Ge4Te3S in No. 160, temperature: 300, bands: hse06, doping: 19 / Boltzmann transport at a constant relaxation time (r2SCAN's bands fitted to HSE06's, with spin-orbit coupling) / Seebeck coefficient at 300 K and an electron concentration of 10¹⁹ cm⁻³ in the constant relaxation time approximation -218 μV K⁻¹ / conductivity effective mass m*c for 10¹⁹ cm⁻³ n-type doping at 300 K 0.30 m₀ / Nv*K* (n-type, 10¹⁹ cm⁻³, 300 K) 2.3 / (S²σ)_max for electron doping (CRTA, τ = 10 fs, T = 300 K) 4.8 μW/(cm K²) / doping-optimised n-type power factor along the most favourable axis at 300 K for a 10 fs scattering time 5.4 μW/(cm K²) / thermoelectric power factor (PF) anisotropy ratio, best/worst axis, with electron doping optimized for the best axis (T = 300 K) 1.2
Ag3CuSi2Te6 in No. 1, temperature: 300, bands: hse06, doping: 19 / Boltzmann transport at a constant relaxation time (r2SCAN's bands fitted to HSE06's, with spin-orbit coupling) / Seebeck coefficient at 300 K and an electron concentration of 10¹⁹ cm⁻³ in the constant relaxation time approximation -100 μV K⁻¹ / conductivity effective mass m*c for 10¹⁹ cm⁻³ n-type doping at 300 K 0.19 m₀ / Nv*K* (n-type, 10¹⁹ cm⁻³, 300 K) 0.8 / (S²σ)_max for electron doping (CRTA, τ = 10 fs, T = 300 K) 1.5 μW/(cm K²) / doping-optimised n-type power factor along the most favourable axis at 300 K for a 10 fs scattering time 2.2 μW/(cm K²) / thermoelectric power factor (PF) anisotropy ratio, best/worst axis, with electron doping optimized for the best axis (T = 300 K) 1.9
half-Heusler LuPtSb, temperature: 300, bands: hse06, doping: 19 / Boltzmann transport at a constant relaxation time (r2SCAN's bands fitted to HSE06's, with spin-orbit coupling) / Seebeck coefficient at 300 K and an electron concentration of 10¹⁹ cm⁻³ in the constant relaxation time approximation -58 μV K⁻¹ / conductivity effective mass m*c for 10¹⁹ cm⁻³ n-type doping at 300 K 0.15 m₀ / Nv*K* (n-type, 10¹⁹ cm⁻³, 300 K) 0.5 / (S²σ)_max for electron doping (CRTA, τ = 10 fs, T = 300 K) 22.3 μW/(cm K²) / doping-optimised n-type power factor along the most favourable axis at 300 K for a 10 fs scattering time 22.3 μW/(cm K²) / thermoelectric power factor (PF) anisotropy ratio, best/worst axis, with electron doping optimized for the best axis (T = 300 K) 1.0
PtGeTe in No. 29, temperature: 300, bands: hse06, doping: 19 / Boltzmann transport at a constant relaxation time (r2SCAN's bands fitted to HSE06's, with spin-orbit coupling) / Seebeck coefficient at 300 K and an electron concentration of 10¹⁹ cm⁻³ in the constant relaxation time approximation -222 μV K⁻¹ / conductivity effective mass m*c for 10¹⁹ cm⁻³ n-type doping at 300 K 0.45 m₀ / Nv*K* (n-type, 10¹⁹ cm⁻³, 300 K) 1.3 / (S²σ)_max for electron doping (CRTA, τ = 10 fs, T = 300 K) 4.4 μW/(cm K²) / doping-optimised n-type power factor along the most favourable axis at 300 K for a 10 fs scattering time 5.8 μW/(cm K²) / thermoelectric power factor (PF) anisotropy ratio, best/worst axis, with electron doping optimized for the best axis (T = 300 K) 2.7
Bi2MgTe4 in No. 166, temperature: 300, bands: hse06, doping: 19 / Boltzmann transport at a constant relaxation time (r2SCAN's bands fitted to HSE06's, with spin-orbit coupling) / Seebeck coefficient at 300 K and an electron concentration of 10¹⁹ cm⁻³ in the constant relaxation time approximation -110 μV K⁻¹ / conductivity effective mass m*c for 10¹⁹ cm⁻³ n-type doping at 300 K 0.20 m₀ / Nv*K* (n-type, 10¹⁹ cm⁻³, 300 K) 0.9 / (S²σ)_max for electron doping (CRTA, τ = 10 fs, T = 300 K) 1.7 μW/(cm K²) / doping-optimised n-type power factor along the most favourable axis at 300 K for a 10 fs scattering time 2.6 μW/(cm K²) / thermoelectric power factor (PF) anisotropy ratio, best/worst axis, with electron doping optimized for the best axis (T = 300 K) 51.2
PbS in No. 63, temperature: 300, bands: hse06, doping: 19 / Boltzmann transport at a constant relaxation time (r2SCAN's bands fitted to HSE06's, with spin-orbit coupling) / Seebeck coefficient at 300 K and an electron concentration of 10¹⁹ cm⁻³ in the constant relaxation time approximation -248 μV K⁻¹ / conductivity effective mass m*c for 10¹⁹ cm⁻³ n-type doping at 300 K 0.24 m₀ / Nv*K* (n-type, 10¹⁹ cm⁻³, 300 K) 4.5 / (S²σ)_max for electron doping (CRTA, τ = 10 fs, T = 300 K) 18.6 μW/(cm K²) / doping-optimised n-type power factor along the most favourable axis at 300 K for a 10 fs scattering time 62.0 μW/(cm K²) / thermoelectric power factor (PF) anisotropy ratio, best/worst axis, with electron doping optimized for the best axis (T = 300 K) 10.8
ZnGa2SiN4 in No. 82, temperature: 300, bands: hse06, doping: 19 / Boltzmann transport at a constant relaxation time (r2SCAN's bands fitted to HSE06's, with spin-orbit coupling) / Seebeck coefficient at 300 K and an electron concentration of 10¹⁹ cm⁻³ in the constant relaxation time approximation -147 μV K⁻¹ / conductivity effective mass m*c for 10¹⁹ cm⁻³ n-type doping at 300 K 0.28 m₀ / Nv*K* (n-type, 10¹⁹ cm⁻³, 300 K) 1.0 / (S²σ)_max for electron doping (CRTA, τ = 10 fs, T = 300 K) 2.2 μW/(cm K²) / doping-optimised n-type power factor along the most favourable axis at 300 K for a 10 fs scattering time 2.3 μW/(cm K²) / thermoelectric power factor (PF) anisotropy ratio, best/worst axis, with electron doping optimized for the best axis (T = 300 K) 1.2
ZnGaAlGeN4 in No. 7, temperature: 300, bands: hse06, doping: 19 / Boltzmann transport at a constant relaxation time (r2SCAN's bands fitted to HSE06's, with spin-orbit coupling) / Seebeck coefficient at 300 K and an electron concentration of 10¹⁹ cm⁻³ in the constant relaxation time approximation -138 μV K⁻¹ / conductivity effective mass m*c for 10¹⁹ cm⁻³ n-type doping at 300 K 0.26 m₀ / Nv*K* (n-type, 10¹⁹ cm⁻³, 300 K) 1.0 / (S²σ)_max for electron doping (CRTA, τ = 10 fs, T = 300 K) 2.1 μW/(cm K²) / doping-optimised n-type power factor along the most favourable axis at 300 K for a 10 fs scattering time 2.2 μW/(cm K²) / thermoelectric power factor (PF) anisotropy ratio, best/worst axis, with electron doping optimized for the best axis (T = 300 K) 1.1
Ba3Ge4As6 in No. 12, temperature: 300, bands: hse06, doping: 19 / Boltzmann transport at a constant relaxation time (r2SCAN's bands fitted to HSE06's, with spin-orbit coupling) / Seebeck coefficient at 300 K and an electron concentration of 10¹⁹ cm⁻³ in the constant relaxation time approximation -348 μV K⁻¹ / conductivity effective mass m*c for 10¹⁹ cm⁻³ n-type doping at 300 K 0.56 m₀ / Nv*K* (n-type, 10¹⁹ cm⁻³, 300 K) 4.3 / (S²σ)_max for electron doping (CRTA, τ = 10 fs, T = 300 K) 21.9 μW/(cm K²) / doping-optimised n-type power factor along the most favourable axis at 300 K for a 10 fs scattering time 29.8 μW/(cm K²) / thermoelectric power factor (PF) anisotropy ratio, best/worst axis, with electron doping optimized for the best axis (T = 300 K) 1.9